Computed values

Be-alloyed rock-salt MgO containing 1 Be in place of Mg per 16 formula units, Cm phase under +2% (001) epitaxial strain | DFT (LDA) (remark: not checked against measurements) | strain energy E$_{strain}$ relative to the zero-stress cell 13.4 meV per formula unit | mean of the two in-plane principal stresses (tension taken as positive) 5.8 GPa
perovskite SrTiO3 with 3 Ba for Sr in 4 formula units, lowest arrangement found, (111) film at -2% biaxial strain, space group Pm | DFT (LDA) (remark: not checked against measurements; for one orientation of the dopants) | strain energy E$_{strain}$ relative to the zero-stress cell 57.2 meV per formula unit | mean of the two in-plane principal stresses (tension taken as positive) -8.1 GPa
Ruddlesden-Popper Sr4Ti3O10, (001) film clamped to the lattice of SrRuO3, space group I4/mmm | r2SCAN+rVV10 (remark: not checked against measurements) | strain energy E$_{strain}$ relative to the zero-stress cell 7.9 meV per formula unit | mean of the two in-plane principal stresses (tension taken as positive) 1.4 GPa | biaxial strain (positive = tensile) 0.42 %
perovskite phase of LaAlO$_3$, pseudomorphic (110) layer, equibiaxial strain 0%, crystal symmetry C2/c | DFT (PBEsol) (remark: not checked against measurements; its symmetry isn't settled) | strain energy E$_{strain}$ relative to the zero-stress cell 0.2 meV per formula unit | mean of the two in-plane principal stresses (tension taken as positive) -0.4 GPa
perovskite SrTiO3, (001) film clamped to the lattice of SrVO3, space group I4cm | DFT (LDA) (remark: not checked against measurements) | strain energy E$_{strain}$ relative to the zero-stress cell 38.0 meV per formula unit | mean of the two in-plane principal stresses (tension taken as positive) -6.1 GPa | biaxial strain (positive = tensile) -2.01 %
rutile TiO$_2$ with 2 Al_Ti and 1 V_O per 8-f.u. cell, epitaxial (001) film at a biaxial strain of -1%, most stable of the arrangements tested, Cm phase | DFT (PBEsol) (remark: not checked against measurements) | strain energy E$_{strain}$ relative to the zero-stress cell 5.7 meV per formula unit | mean of the two in-plane principal stresses (tension taken as positive) -3.0 GPa
perovskite SrHfO3, (110) film at +2% biaxial strain, space group Pnma | r2SCAN+rVV10 (remark: not checked against measurements) | strain energy E$_{strain}$ relative to the zero-stress cell 47.0 meV per formula unit | mean of the two in-plane principal stresses (tension taken as positive) 5.6 GPa
SrTiO$_3$-based perovskite alloy with 1 La on the Sr sublattice and 1 Al on the Ti sublattice per 4 formula units, most stable candidate in the search, -3% biaxially strained (001) layer with P2 symmetry | DFT (LDA) (remark: not checked against measurements; for one orientation of the dopants) | strain energy E$_{strain}$ relative to the zero-stress cell 87.9 meV per formula unit | mean of the two in-plane principal stresses (tension taken as positive) -10.1 GPa
perovskite phase of SrSnO$_3$, pseudomorphic (001) layer, equibiaxial strain -2%, crystal symmetry P21/m | r2SCAN+rVV10 (remark: not checked against measurements) | strain energy E$_{strain}$ relative to the zero-stress cell 47.3 meV per formula unit | mean of the two in-plane principal stresses (tension taken as positive) -5.6 GPa
perovskite GdScO3, (001) film at -3% biaxial strain, space group P21/m | r2SCAN+rVV10 (remark: not checked against measurements) | strain energy E$_{strain}$ relative to the zero-stress cell 113.7 meV per formula unit | mean of the two in-plane principal stresses (tension taken as positive) -9.9 GPa
perovskite phase of BaTiO$_3$, (111) epi layer, fully strained to SrRuO$_3$, sp. gr. R3m | DFT (PBEsol) (remark: not checked against measurements) | strain energy E$_{strain}$ relative to the zero-stress cell 64.3 meV per formula unit | mean of the two in-plane principal stresses (tension taken as positive) -8.0 GPa | biaxial strain (positive = tensile) -2.26 %
perovskite phase of CaZrO$_3$, biaxially strained (110) film, ε = +2%, Pnma structure | DFT (PBEsol) (remark: not checked against measurements) | strain energy E$_{strain}$ relative to the zero-stress cell 22.7 meV per formula unit | mean of the two in-plane principal stresses (tension taken as positive) 3.3 GPa
perovskite phase of KNbO$_3$, (001) film at +2% biaxial strain, space group Amm2 | DFT (PBEsol) (remark: not checked against measurements) | strain energy E$_{strain}$ relative to the zero-stress cell 18.0 meV per formula unit | mean of the two in-plane principal stresses (tension taken as positive) 2.7 GPa
TiO$_2$ (rutile), (001) film, 25% of the mismatch with IrO$_2$ accommodated elastically, space group P42/mnm | DFT (LDA) (remark: not checked against measurements) | strain energy E$_{strain}$ relative to the zero-stress cell 2.7 meV per formula unit | mean of the two in-plane principal stresses (tension taken as positive) -2.5 GPa | biaxial strain (positive = tensile) -0.61 %
perovskite SrTiO3, (111) film at +0.5% biaxial strain, space group Cc | r2SCAN+rVV10 (remark: not checked against measurements; its symmetry isn't settled) | strain energy E$_{strain}$ relative to the zero-stress cell 3.0 meV per formula unit | mean of the two in-plane principal stresses (tension taken as positive) 1.6 GPa
TiO$_2$ (rutile), pseudomorphic (001) layer, equibiaxial strain +3%, crystal symmetry I$\bar{4}$ | DFT (PBEsol) (remark: not checked against measurements) | strain energy E$_{strain}$ relative to the zero-stress cell 49.2 meV per formula unit | mean of the two in-plane principal stresses (tension taken as positive) 7.4 GPa
TiO$_2$ (rutile), (101) epi layer, fully strained to RuO$_2$, sp. gr. P21/c | DFT (PBEsol) (remark: not checked against measurements) | strain energy E$_{strain}$ relative to the zero-stress cell 17.3 meV per formula unit | mean of the two in-plane principal stresses (tension taken as positive) -5.4 GPa | in-plane strain imposed via the basal lattice parameter (positive = tensile) -2.77 % | in-plane epitaxial strain applied through c (positive for tension) 5.25 %
perovskite phase of PbTiO$_3$, pseudomorphic (001) layer, equibiaxial strain -1%, crystal symmetry P4mm | DFT (LDA) (remark: not checked against measurements; functionals give different space groups) | strain energy E$_{strain}$ relative to the zero-stress cell 3.7 meV per formula unit | mean of the two in-plane principal stresses (tension taken as positive) 1.5 GPa
TiO$_2$ (rutile), commensurately strained (111) thin film on SnO$_2$, film space group Cc | r2SCAN+rVV10 (remark: not checked against measurements) | strain energy E$_{strain}$ relative to the zero-stress cell 141.8 meV per formula unit | mean of the two in-plane principal stresses (tension taken as positive) 12.3 GPa | in-plane strain imposed via the basal lattice parameter (positive = tensile) 3.56 % | in-plane epitaxial strain applied through c (positive for tension) 8.48 %
perovskite phase of LaLuO$_3$, pseudomorphic (001) layer, equibiaxial strain -3%, crystal symmetry P21/m | r2SCAN+rVV10 (remark: not checked against measurements) | strain energy E$_{strain}$ relative to the zero-stress cell 118.8 meV per formula unit | mean of the two in-plane principal stresses (tension taken as positive) -8.9 GPa
perovskite phase of CaTiO$_3$, (001) film at +2% biaxial strain, space group Pmn21 | DFT (LDA) (remark: not checked against measurements) | strain energy E$_{strain}$ relative to the zero-stress cell 49.0 meV per formula unit | mean of the two in-plane principal stresses (tension taken as positive) 6.0 GPa
MgO in the B1 (NaCl) phase, (001) epi layer, fully strained to TiN, sp. gr. I4/mmm | r2SCAN+rVV10 (remark: not checked against measurements; functionals give different space groups) | strain energy E$_{strain}$ relative to the zero-stress cell 3.1 meV per formula unit | mean of the two in-plane principal stresses (tension taken as positive) 3.1 GPa | biaxial strain (positive = tensile) 0.89 %
perovskite phase of LaScO$_3$, pseudomorphic (111) layer, equibiaxial strain 0%, crystal symmetry P21/c | DFT (LDA) (remark: not checked against measurements; functionals give different space groups) | strain energy E$_{strain}$ relative to the zero-stress cell 3.4 meV per formula unit | mean of the two in-plane principal stresses (tension taken as positive) 1.1 GPa
perovskite phase of SrTiO$_3$, commensurately strained (111) thin film on BaSnO$_3$, film space group Cc | r2SCAN+rVV10 (remark: not checked against measurements) | strain energy E$_{strain}$ relative to the zero-stress cell 350.6 meV per formula unit | mean of the two in-plane principal stresses (tension taken as positive) 14.2 GPa | biaxial strain (positive = tensile) 5.74 %
perovskite phase of SrZrO$_3$, pseudomorphic (001) layer, equibiaxial strain -2%, crystal symmetry P21/m | DFT (LDA) (remark: not checked against measurements) | strain energy E$_{strain}$ relative to the zero-stress cell 52.7 meV per formula unit | mean of the two in-plane principal stresses (tension taken as positive) -6.5 GPa
rutile TiO$_2$ with 2 Y_Ti and 1 V_O per 8-f.u. cell, most stable candidate in the search, (101) layer of P1 symmetry locked in plane to the SnO$_2$ lattice | DFT (PBEsol) (remark: not checked against measurements) | strain energy E$_{strain}$ relative to the zero-stress cell 4.1 meV per formula unit | mean of the two in-plane principal stresses (tension taken as positive) 2.0 GPa | in-plane strain imposed via the basal lattice parameter (positive = tensile) 0.45 % | in-plane epitaxial strain applied through c (positive for tension) 2.93 %
perovskite phase of SrTiO$_3$, (001) film clamped to the lattice of SrNbO3, space group Ima2 | r2SCAN+rVV10 (remark: not checked against measurements) | strain energy E$_{strain}$ relative to the zero-stress cell 78.8 meV per formula unit | mean of the two in-plane principal stresses (tension taken as positive) 6.1 GPa | biaxial strain (positive = tensile) 3.13 %
Zr-doped SrTiO$_3$ perovskite (1 Zr replacing Ti per 4 f.u.), (001) epi layer, fully strained to LaNiO$_3$, sp. gr. P4 | r2SCAN+rVV10 (remark: not checked against measurements; for one orientation of the dopants) | strain energy E$_{strain}$ relative to the zero-stress cell 121.5 meV per formula unit | mean of the two in-plane principal stresses (tension taken as positive) -10.5 GPa | biaxial strain (positive = tensile) -3.72 %
Zr-doped SrTiO$_3$ perovskite (1 Zr replacing Ti per 4 f.u.), (110) film, 0% epitaxial strain, P1 structure | DFT (LDA) (remark: not checked against measurements; for one orientation of the dopants) | strain energy E$_{strain}$ relative to the zero-stress cell 4.5 meV per formula unit | mean of the two in-plane principal stresses (tension taken as positive) -0.9 GPa
MgO in the B1 (NaCl) phase, (001) film at 0% biaxial strain, space group Fm-3m | DFT (PBEsol) (remark: not checked against measurements) | strain energy E$_{strain}$ relative to the zero-stress cell 0.0 meV per formula unit | mean of the two in-plane principal stresses (tension taken as positive) 0.0 GPa
perovskite SrTiO3 with 1 Ba for Sr in 4 formula units, (111) film at +2% biaxial strain, space group Pm | DFT (PBEsol) (remark: not checked against measurements; for one orientation of the dopants) | strain energy E$_{strain}$ relative to the zero-stress cell 44.5 meV per formula unit | mean of the two in-plane principal stresses (tension taken as positive) 5.7 GPa
anatase TiO2 with 1 Si for Ti in 8 formula units, (001) film at 0% biaxial strain, space group P-42m | DFT (PBEsol) (remark: not checked against measurements) | strain energy E$_{strain}$ relative to the zero-stress cell 0.0 meV per formula unit | mean of the two in-plane principal stresses (tension taken as positive) 0.0 GPa